Calculated properties

Crystal, System, Method, Remark, Result
OC(O)C(O)O on the (111) surface of copper, -, RPBE//rev-vdW-DF2, the same calculation in rev-vdW-DF2 missed its lab check, E_f [H2O(g)/CH4(g)/H2(g) reference] 6.13 eV
"polar orthorhombic (Pca21) Hf0.5Zr0.5O2 with La on 12.5% of the cation sites, Ti on 6.25% of the cation sites and compensating vacancies on 3.12% of the O sites", "stress-free, one quasi-random Hf13Zr13La4Ti2O62 cell", r²SCAN+rVV10, -, effective coordination number of La 6.9; average bond length of La 2.415 angstrom; effective coordination number of Hf 6.6; average bond length of Hf 2.130 angstrom; effective coordination number of Zr 6.2; average bond length of Zr 2.133 angstrom
an O vacancy near the interface of amorphous SiO2 on amorphous InGaZnO4 (model 2), "5.4 Å into the amorphous SiO2 from interface 1, total charge 0, reaction: Si-Si + HCl → Si-Cl + H-Si", r²SCAN+rVV10, one path at one site in one model; may include a change elsewhere in the stack; not checked against measurements, initial-state energy relative to the isolated neutral site and gas-phase HCl -0.48 eV; apparent reaction barrier measured from the isolated neutral site and gaseous HCl 1.19 eV; final-state energy relative to the isolated neutral site and gas-phase HCl -0.16 eV
O-deficient orthorhombic Pca2_1 Hf0.25Zr0.75O2 with uncompensated vacancies on 1.56% of the O sites, "stress-free, one quasi-random Zr24Hf8O63 cell, single domain, axis 1 the long one and 3 along the polarization as counted from fluorite", hybrid DFT (HSE06), not checked against measurements, piezoelectric stress coefficient e33 -1.52 C m⁻²; piezoelectric stress coefficient e31 -1.84 C m⁻²; piezoelectric stress coefficient e32 -1.66 C m⁻²; piezoelectric stress coefficient e15 -0.29 C m⁻²; piezoelectric stress coefficient e24 0.62 C m⁻²
gas-phase negative ion formation via e⁻ + RhOF → RhF⁻ + O, -, B2GP-PLYP-D3(BJ)//ωB97X-D3(BJ), not checked against measurements; a ground state's spin is unsure, thermodynamic threshold energy at 0 K 3.07 eV
SiO2 on (11-20) 4H-SiC, model's 5 C atoms bonded to three Si and one O in the 4H-SiC in a stack, PBEsol on HSE06 geometries, atoms' shifts narrowly missed their lab check; one small model of the interface, mean initial-state C 1s binding-energy shift (relative to the mean line inside the 4H-SiC) 1.21 eV; lowest initial-state C 1s binding-energy shift (relative to the mean line inside the 4H-SiC) 0.96 eV; highest initial-state C 1s binding-energy shift (relative to the mean line inside the 4H-SiC) 1.48 eV
gas-phase reaction Ti(iBu)(NMe2)3 → Ti(NMe2)3 + iBu, -, a collision-limit estimate on CCSD(T)//PBE0-D3(BJ), not checked against measurements, log₁₀ of the upper-bound high-pressure-limit rate coefficient in s⁻¹ at 200 °C -10.0; log₁₀ of the upper-bound high-pressure-limit rate coefficient in s⁻¹ at 300 °C -4.7; log₁₀ of the upper-bound high-pressure-limit rate coefficient in s⁻¹ at 400 °C -1.0
Ru(dmbd)(CO)3 adsorbed on Ru(0001) precovered with 10.1 H per nm², "1.59 nm² cell, dmbd: 2,3-dimethylbutadiene", rev-vdW-DF2, this method missed its lab check on clean surfaces; the search may have missed a lower arrangement of the layer, binding energy to the surface (negative if bound) -3.12 eV